First-principles data

strontium palladium fluoride (SrPdF$_{4}$) [I4/mcm, #140] by r²SCAN -> ρ 4.95 g/cm3, ΔE vs. competing phases -7 meV per atom, cohesive energy per atom 4.41 eV per atom [lab value: density 5 g/cm³ (KBrF4 type, X-ray)]
Na2TiTeO6 [R3], temperature: 300 by r²SCAN -> largest eigenvalue of κ$_{lat}$ (r2SCAN, phonon BTE, T = 300 K) 7.48 W/m·K, lowest directional κ$_{L}$ at room temperature (r2SCAN) 2.74 W/m·K, lattice thermal conductivity anisotropy κ$_{max}$/κ$_{min}$ at room temperature (r2SCAN) 2.7, direction-averaged phonon thermal conductivity of the isotopically pure crystal at room temperature from the Boltzmann transport equation with r2SCAN 5.94 W/m·K, mean fractional phonon linewidth ⟨Γ/ω⟩ at room temperature from r²SCAN 1.8 %, proportion of κ$_{L}$ due to wave-like phonon tunnelling at room temperature (Boltzmann equation, r2SCAN) 4 %
Re2TcB [Cmcm] by time-dependent LDA -> energy of the dominant peak in the electron energy-loss spectrum from time-dependent DFT 28.7 eV
cesium indium sulfide (CsInS$_{2}$) [C2/c, #15] by r²SCAN+rVV10 -> ρ 4.11 g/cm3, ΔE vs. competing phases -61 meV per atom, cohesive energy per atom 3.61 eV per atom
SnF3 [R-3] by an independent-particle absorption spectrum (r²SCAN, shifted to HSE06's gap) -> birefringence at a wavelength of 589 nm 0.020, real refractive index (589 nm) 1.65, theoretical absorption onset relative to the band gap 0.26 eV
Na$_{2}$RbB$_{3}$O$_{6}$ [Cc, #9] by HSE06 -> magnetic moment per atom 0.0 μB per atom
erbium vanadium oxide (ErVO$_{4}$) [I4$_{1}$/amd, #141] by r²SCAN (remark: 4f moments left out) -> magnetic moment per atom 0.0 μB per atom
strontium magnesium indium oxide (SrMgIn$_{2}$O$_{5}$) [Cmcm, #63] by r²SCAN -> m$_{e}$* 0.31 m₀